{"compound": "MgIn3Sn2", "space_group": "Cmmm", "method": "SevenNet-l3i5 (machine-learned potential)", "remark": "doubtful: it relaxed to a cell whose proportions differ from the given one's by over 8%", "volume per atom [A^3/atom]": 26}
{"compound": "GaAl2Mn3Sc6C3", "space_group": "No. 12", "method": "DFT (r2SCAN)", "formation energy [eV atom⁻¹]": -0.5}
{"compound": "Ti10Ga3As3", "space_group": "P-62m", "method": "DFT (r2SCAN)", "unit-cell edge length a [Å]": 7.544, "c-axis length [Å]": 5.191}
{"compound": "BiScSb2S6", "space_group": "No. 8", "method": "HSE06+D3(BJ)", "remark": "doubtful: it includes the strain energy of another functional's geometry", "formation energy [eV atom⁻¹]": -0.8}